First-principles data

Stillinger-Weber (force field) run on Cd2Hg2STe3 (space group Pm, No. 6) finished: softest optical mode frequency at q = 0 (negative if unstable) = 47.00 cm^-1
PET-MAD-S 1.6 (machine-learned potential) run on BaSrZrSnO6 (space group F-43m, No. 216), under biaxial strain of -2% in the (001) plane finished: mean atomic volume = 13.7 A^3/atom
rSCAN run on VAl3O6 (space group R3, No. 146) finished: total magnetic moment per atom = 0.20 μB/atom
rev-vdW-DF2 run on Cd2Ga2O5 (space group P-3m1, No. 164) finished: hole conductivity effective mass (directional harmonic mean) = 1.826 m_e
PET-OMAD-S (machine-learned potential) run on YN (space group P63/mmc), started as NiAs type finished: relative energy (rocksalt phase = 0) = 366.6 meV/atom
PBE+D3(BJ) run on BiVAs2Br2 (space group Pmm2) finished: mean atomic volume = 26.6 A^3/atom
SevenNet-0 (machine-learned potential) run on Ge6Si5C (space group P3m1, No. 156), under biaxial strain of -2.4% in the (11-20) plane finished: mean atomic volume = 19.8 A^3/atom
DFT (LDA) run on SnGe3Se4 (space group Pm, No. 6) finished: electron effective mass = 0.21 m_e
DFT (PBE) run on Hg2BiBr (space group P3m1, No. 156) finished: E_form = -0.13 eV per atom
DFT (PBEsol) run on MgSb2O5 (space group Cmcm, No. 63) finished: ρ = 5.151 g/cm³, mean nearest-neighbor separation = 2.052 angstrom, lattice parameter a = 4.110 angstrom, b = 10.21 angstrom, c-axis length = 10.69 angstrom, mean distance d_avg of the 6 nearest atoms from the Sb site = 2.156 angstrom
DFT (PBE) run on ZrPt3Si3Ge (space group Pm, No. 6), +2% (001) biaxial strain, out-of-plane dimension fixed finished: calculated VBM–CBM gap = 0.00 eV
DFT (PBEsol) run on Bi2RuFeO6 (space group R3, No. 146), ε_[0001] = +2.4%, uniaxial finished: mean atomic volume = 12.3 A^3/atom
DFT (PBEsol) run on SbTe2, nanosheet (remark: without LO-TO splitting) finished: ω_max(Γ) = 194 cm^-1
PET-MAD-S 1.6 (machine-learned potential) run on TaNbP2 (space group P3m1) finished: mean atomic volume = 19.4 A^3/atom
DFT (r2SCAN) run on CsRb3H4 (space group Pm-3m, No. 221), ε_[110] = +1.5%, uniaxial finished: calculated VBM–CBM gap = 2.78 eV
RPBE run on BaPbOS (space group R3m, No. 160), ε_[0001] = +1%, uniaxial finished: mean atomic volume = 26.2 A^3/atom